Q: What does SOGGA give for RbNaMg2P2 (P4mm, #99)?
A: The theoretical widest gap near the Fermi level is 1.126 eV and the theoretical gap between filled and empty levels is 1.126 eV.

Q: What does HSE06 give for Hg_Zn in BaCaZnS3 (Cmcm, #63) (1 out of 6)?
A: The theoretical widest gap near the Fermi level is 3.116 eV and the theoretical gap between filled and empty levels is 3.116 eV.

Q: What does r2SCAN+D3(BJ) give for As_Se in BaAl2S2Se2 (Cccm, #66) (25% As doping)?
A: The theoretical widest gap near the Fermi level is 2.338 eV and the theoretical gap between filled and empty levels is 0.467 eV.

Task: estimate the PBEsol result for Se_As in Al4PAsSb2 (Pmm2, #25) (1 out of 4).
Answer: theoretical widest gap near the Fermi level 0.510 eV and theoretical gap between filled and empty levels 0.000 eV